α-cristobalite SiO2(101) with 2.4 OSiMe3 and 2.4 OH per nm², C atom (in a molecule with no bond to the surface; bonded to 2 H, N and C; one of 4 alike) of intact adsorbed Zr(NEtMe)4, coverage 0.61 per nm²; HSE06 ΔSCF on r²SCAN+rVV10 geometries (remark: not checked against measurements; one of several forms of this termination); core-level C 1s binding-energy shift (relative to C bonded to 2 H, N and C in gaseous Zr(NEtMe)4) -0.60 eV
interstitial hydrogen near the GeO2/Ge(111) heterointerface, 5.8 Å into the amorphous GeO2 from interface 1, bonded to 1 O at charge +1, bonded to 1 O at charge -1, Fermi level at the VBM of Ge, against H2 molecules; HSE06 (remark: one site in one model; includes a wider rearrangement of the stack; the H stays a proton, with its electrons on the stack's own atoms; not checked against measurements); formation energy (charge -1) 1.52 eV
InAlP2 (P-4m2) at a substitutional Mg doping level of 1.4×10²¹/cm³ (12.5% of In positions), ordered alloy supercell, periodic charge-neutral doping, pristine r2SCAN lattice constants, SOC not included; r2SCAN (remark: the same calculation in HSE06 missed its lab check); optical effective mass of the holes 0.760 m_e; unscreened plasma energy 1.57 eV
rock salt magnesium oxide, Re atom occupying a Mg lattice site (Re_Mg), lowest-energy configuration for each charge state; DD-r²SCAN (remark: the supercell may bias an open shell's anisotropy; not checked against measurements); isotropic principal value of the elastic dipole (positive if it expands the crystal) (charge +2, Fermi level at the valence band top) 6.7 eV
F-terminated m-HfO2(-111) (18.3 F nm⁻²), surface Hf atom (bonded to 3 O and 4 F, and to N of the adsorbate; 2.0 Å below the adsorbate-free surface's top heavy atom) beside intact adsorbed HNMe2, 0.76 nm⁻² coverage; HSE06 ΔSCF on r²SCAN+rVV10 geometries (remark: its lab check passed, but had no case like this; the surface is metastable, as it has a lower form; a bond of the surface opens; less sure for a transition metal in a compound); core-level Hf 4f7/2 binding-energy shift (relative to the substrate's own line) 1.01 eV
cluster of 4 Mg atoms on Co(0001), minimum-energy surface-parallel geometry; RPBE; shortest Mg-Mg distance within the cluster 3.11 Å; shortest distance to a surface Co atom 2.53 Å; net Bader charge on the cluster 3.47 e; net Hirshfeld spin moment on the cluster 0.0 μB; adhesion energy against the free cluster frozen in this shape (positive if bound) 5.91 eV
LiF(100), ligand transfer F* + Si(CH3)4 → CH3* + SiF(CH3)3, which hands CH3 to a top Li atom (originally bonded to 5 F), 1.18 nm² cell; rev-vdW-DF2//r²SCAN+rVV10 (remark: not checked against measurements; includes a rearrangement after desorption); desorption energy of the gaseous product -0.66 eV
F-terminated β-Ga2O3(010) (11.6 F/nm²), ligand transfer F* + SiH4 → H* + SiH3F, which hands H to a top Ga atom (originally bonded to 3 F and 2 O), 1.37 nm² surface cell; rev-vdW-DF2//r²SCAN+rVV10 (remark: r2SCAN+rVV10 missed its lab check on barriers; the surface is metastable, as it has a lower form); activation barrier (from the adsorbed state) 0.47 eV; transition-state energy (relative to the separated reactants) -0.06 eV; reverse barrier (from the adsorbed products) 0.90 eV; overall barrier (largest rise from any state to a later one, desorption included) 0.62 eV
InGaZnO4 (amorphous, low density, 4.75 g/cm³), O atom (bonded to 2 In and 1 Ga; 3.85 Å from the defect) at an O vacancy with one H 4.1 Å away (charge +1; as H on metal; the missing O was bonded to 2 Ga and 1 Zn; the metals nearest to the vacant site are Zn at 2.0 Å, Ga at 2.5 Å, Ga at 3.3 Å, In at 3.6 Å and In at 3.7 Å); LAK on r²SCAN geometries (remark: such values missed their lab check; a learned potential made the glass; includes a lasting rearrangement of the glass); quadrupole coupling C_Q of ¹⁷O 4.16 MHz
fivefold site of GaF3(01-12), ligand transfer F* + SiCl4 → Cl* + SiFCl3, which hands Cl to a top Ga atom (originally bonded to 5 F; already with 1 Cl in place of as many F), 2.01 nm² surface cell; rev-vdW-DF2//r²SCAN+rVV10 (remark: not checked against measurements; other bonds change too); reaction energy (from the separated reactants to the adsorbed products, before desorption) -0.93 eV
wurtzite gallium nitride in P63mc, B atom occupying a Ga lattice site paired with a Mn atom occupying a Ga lattice site (B_Ga–Mn_Ga), charge 0, spin 2, about C1 symmetry, nucleus: Ga with 4 N at 1.92 to 1.95 Å, 3.2 Å from the atom with the most spin; DD-PBE0 on HSE06 geometries (remark: the isotropic part lacks core polarization); isotropic ⁶⁹Ga hyperfine coupling a 13.2 MHz; axial ⁶⁹Ga hyperfine coupling b (A∥ = a + 2b) 0.94 MHz
the gas-phase protolysis InHF2 + H2 → InH2F + HF; r²SCAN-D4//ωB97X-D3(BJ) (remark: the same calculation in ωB97M-V missed its lab check on activation energies); activation enthalpy at 298 K (from separated reactants, singlet path) 66.8 kJ/mol
the first transition state in the aqueous cleavage of the Zr-O bond of Zr(OH)2F-OZr(OH)3 (a cluster model of ZrO2) by H3PO4, 3 further explicit waters, etchant at 1 mol/L, a path on which the metal first binds the new group; at this point: Zr-O forms; ωB97M-V/SMD//B3LYP-D4; Zr-O Wiberg bond order (bond to the leaving group) 0.86; intrinsic atomic orbital charge on the central Zr 1.81 e; intrinsic atomic orbital charge on the leaving O -0.81 e; Zr-O Wiberg bond order (forming bond) 0.07
hexagonal lanthanum oxide in P-3m1, F atom occupying an O lattice site paired with a Sr atom occupying a La lattice site (F_O–Sr_La), lowest-energy configuration for each charge state; DD-r²SCAN (remark: the pair may not be bound; not checked against measurements); relaxation volume (charge -2, Fermi level at the valence band top) 6.1 Å³; relaxation volume (charge -2, Fermi level at the conduction band bottom) 5.2 Å³; slope of the formation energy with tensile biaxial strain in the (001) plane (charge -2, Fermi level at the valence band top) -150 meV/%; slope of the formation energy with tensile strain under uniaxial stress along [100] (charge -2, Fermi level at the valence band top, minimum over orientations) -32 meV/%; slope of the formation energy with tensile strain under uniaxial stress along [100] (charge -2, Fermi level at the valence band top, maximum over orientations) -27 meV/%
α-alumina in R-3c, Hf atom occupying an Al lattice site paired with a Mg atom occupying an Al lattice site (Hf_Al–Mg_Al), defect charge of 0; r2SCAN (remark: such values missed their lab check); initial-state O 1s binding-energy shift from the perfect crystal (one atom 1.4 Å from the defect's centre) -0.07 eV; initial-state O 1s binding-energy shift from the perfect crystal (one atom 1.5 Å from the defect's centre) 0.15 eV; initial-state O 1s binding-energy shift from the perfect crystal (one atom 2.3 Å from the defect's centre) -0.37 eV; initial-state O 1s binding-energy shift from the perfect crystal (one atom 2.4 Å from the defect's centre) 0.31 eV; initial-state O 1s binding-energy shift from the perfect crystal (one atom 2.5 Å from the defect's centre) -0.61 eV; initial-state O 1s binding-energy shift from the perfect crystal (one atom 2.6 Å from the defect's centre) 0.53 eV
zinc-blende InP in F-43m, Mg on In's site next to a vacancy of P, charge +2, atom: In with 3 P at 2.49 to 2.50 Å, 3.1 Å from the defect; r2SCAN; Bader charge of In (ground state) 0.76 e; change in the Bader charge of In (from the perfect crystal) -0.06 e
Mo(110) (clean surface), Cl atom (in Cl2W; bonded to W) of reacted WCl6 (split into Cl2W (on Mo) and 4 × Cl (on Mo)), 0.89 nm⁻² coverage; RPBE ΔSCF on r²SCAN+rVV10 geometries (remark: its lab check passed, but had no case like this; other products may be lower); core-level Cl 2p3/2 binding energy (from the Fermi level, calibrated to one measured line) 198.48 eV
tantalum in P42/mnm, B diffusing interstitially, fast-diffusion direction, which lies in the (001) plane, B2H6/H2 atmosphere at 1 bar per gas, dilute-limit model excluding compound formation; PBEsol + harmonic transition-state theory on rescaled r²SCAN geometries and vibrations (remark: the same calculation in r2SCAN missed its lab check on diffusivities; beyond the dilute limit, so only a formal value); log10 of the permeability in atoms/(m s) (100 °C) 19.6; log10 of the permeability in atoms/(m s) (400 °C) 23.2; log10 of the permeability in atoms/(m s) (800 °C) 25.0
H-terminated Si(100)-(2×1) (one H per dimer atom), band of the rock of CH3 bonded to Si (mixed with the antisymmetric Si-C stretch of CH3 bonded to Si; the 2nd highest in wavenumber of 3 such; 2 modes per cell) at the reacting site after the step Si-H* + SiMe3(NMe2) → Si-SiMe3* + HNMe2, cell area 1.2 nm²; r²SCAN+rVV10 (remark: the product may have lower forms); share of the named motion in the band 55 %
solid Ti(C12H23P)2Cl4 (C12H23P has SMILES C1CCC(PC2CCCCC2)CC1), molecular crystal, space group P21/c, 2 formula units per primitive cell; rev-vdW-DF2 (remark: this method missed its lab check on differences between like compounds; probably too high, as the crystal has no thermal expansion or disorder); sublimation entropy at 298 K and 1 bar 300 J/(mol K)
interstitial O near the interface of orthorhombic Hf0.5Zr0.5O2(100) on amorphous SiO2, 4.8 Å into the amorphous SiO2 from interface 1, bonded to 2 Si at charge 0, bonded to 2 Si at charge -2; r2SCAN (remark: one site in one model; a metastable level in HSE06; the defect moves or rebonds away from this site; its depth differs with its charge; the same calculation in HSE06 missed its lab check); transition level above valence band of orthorhombic Hf0.5Zr0.5O2 (0/-1) 2.30 eV; transition level above valence band of orthorhombic Hf0.5Zr0.5O2 (-1/-2) 2.36 eV
B20 CoSi(001) / one sheet of graphene / B20 CoSi(001) junction, bottom to top, 4:15:4 surface-cell match, max strain 1.5%, close-packed rows of each layer rotated 7° then 7° from the layer below, zigzag rows for the sheet; rev-vdW-DF2 (remark: the same calculation in r2SCAN missed its lab check; an idealized interface; a lower structure may exist); work of adhesion (between the lower CoSi and the graphene) 0.43 J/m²
Zn2SnO4 (P4122) with Ce at 3.1×10²¹ cm⁻³ on 12.5% of Zn sites, periodically repeated neutral dopants, site with 4 O neighbors, r2SCAN lattice constants of the pristine host, no SOC; TASK on r²SCAN geometries (remark: the same calculation in HSE06 missed its lab check); Fermi level above the valence band edge 4.680 eV; rise of the absorption edge 1.786 eV; optical effective mass of the electrons 0.641 m_e; unscreened plasma energy 2.58 eV
V_O–N complex near the a-Al2O3/a-InGaZn4O7 interface, 6.4 angstroms inside the InGaZn4O7 (amorphous) from interface 1; HISS (remark: one site in one model; a metastable level in HSE06; the passivant doesn't stay bonded at the defect; a nearby site is lower; a lower state of another sort isn't counted; includes a wider rearrangement of the stack; the same calculation in HSE06 missed its lab check); transition level above valence band of amorphous InGaZn4O7 (+5/+4) 1.97 eV
zirconium silicate in I41/amd, F atom occupying an O lattice site paired with a P atom occupying a Si lattice site (F_O–P_Si), lowest-energy configuration for each charge state; r2SCAN (remark: not checked against measurements); relaxation volume (charge 0) 2.2 Å³; slope of the formation energy with tensile biaxial strain in the (001) plane (charge 0) 10 meV/%; slope of the formation energy with tensile strain under uniaxial stress along [100] (charge 0, minimum over orientations) -9 meV/%; slope of the formation energy with tensile strain under uniaxial stress along [100] (charge 0, maximum over orientations) 19 meV/%
clean Al(110) + 1.1 Cl/nm², recoil ejection of Cl from the surface, PKA: outermost Cl with 1 Cl–Al bond to the surface, E_PKA = 4.867 eV, direction: outward normal, cell: 0.90 nm², temperature: 0 K, one trajectory; r²SCAN molecular dynamics (remark: the fragment may still share charge with the slab where its flight was stopped); rise of the Cl (at 10.24 fs) 0.51 Å; rise of the Cl (at 22.39 fs) 1.04 Å; rise of the Cl (at 36.6 fs) 1.58 Å; rise of the Cl (at 50.4 fs) 2.02 Å; rise of the Cl (at 69.62 fs) 2.55 Å; rise of the Cl (at 91.81 fs) 3.09 Å
the first intermediate in the aqueous cleavage of the Si-N bond of SiCl(OH)2-NHSiH3 (a cluster model of nitride with leftover Cl) by HF with H3PO4, 3 further explicit waters, etchant at 1 mol/L, its parts already together, associative path; at this point: adduct; B3LYP-D4/C-PCM; Si-N distance (bond to the leaving group) 1.758 Å
amorphous In-Ga oxide (In:Ga = 2:1), In atom (neighbours O at 2.06, 2.13, 2.14, 2.20 and 2.24 Å; nearest metal Ga at 3.05 Å; 2.21 Å from the defect) at an O vacancy (charge +2; the missing O was bonded to 1 In and 2 Ga; nearest metals Ga at 2.1 Å, In at 2.2 Å, Ga at 2.6 Å, Ga at 2.8 Å and In at 3.6 Å); r2SCAN (remark: such values missed their lab check, which had only other elements; a learned potential made the glass; includes a lasting rearrangement of the glass; the sign means little, as η is near 1); quadrupole coupling C_Q of ¹¹⁵In -294 MHz; field-gradient asymmetry η 0.92
intermediate 2 for H2O2 oxidation of the In-P bond of In(OH)2(H2O)-PH2 (InP cluster model) in aqueous solution, 2 further explicit waters, etchant at 1 mol/L, multistep oxidation; at this point: with the bond whole and a new group other than water on the metal after the oxidant has split; ωB97M-V/SMD//B3LYP-D4; In-P Wiberg bond order (bond to the leaving group) 0.68; intrinsic atomic orbital charge on the central In 1.38 e; intrinsic atomic orbital charge on the leaving P 0.86 e
amorphous phase of Hf2Si2O5N2, reaction Si-O + HCl → Si-Cl + H-O of one molecule with one Si-O bond, for one representative 1.67 Å Si–O bond, attacked Si coordinated by 2 O and 2 N, leaving O by 2 Si, Si–O–Si angle 129°; r²SCAN on r²SCAN+rVV10 geometries (remark: the same calculation in r2SCAN+rVV10 missed its lab check on reaction energies; a learned potential made the glass; other bonds change too; the search is unsure in glasses with a metal); reaction energy (from the free gas and the empty glass, negative if favourable) 1.19 eV
a-In-Ga-O (cation ratio In:Ga = 1:5), O atom (bonded to 3 Ga; 2.70 Å from the defect) at an O vacancy holding two H (charge +2; as one H on metal and a hydroxyl; the missing O was bonded to 1 In and 2 Ga; nearest metals Ga at 1.8 Å, Ga at 1.9 Å, In at 2.5 Å, Ga at 3.2 Å and Ga at 3.6 Å); LAK on r²SCAN geometries (remark: such values missed their lab check; a learned potential made the glass); quadrupole coupling C_Q of ¹⁷O 5.51 MHz
N on O's site near the interface of amorphous Al2O3 on amorphous In3GaZn2O8, 6.9 Å into the amorphous In3GaZn2O8 from interface 1, at a site bonded to 1 Ga + 1 In + 2 Zn; HSE06 (remark: one site in one model; a metastable level; the glass itself may hold the carrier; includes a wider rearrangement of the stack; not converged with the cell's size; its depth differs with its charge; this method missed its lab check); transition level above valence band of amorphous In3GaZn2O8 (+5/+4) 1.64 eV; transition level below conduction band of amorphous In3GaZn2O8 (+5/+4) 0.63 eV; transition level above valence band of amorphous Al2O3 (+5/+4) 1.51 eV; transition level below conduction band of amorphous Al2O3 (+5/+4) 3.92 eV; transition level above valence band of amorphous In3GaZn2O8 (+4/+3) 1.59 eV; transition level below conduction band of amorphous In3GaZn2O8 (+4/+3) 0.67 eV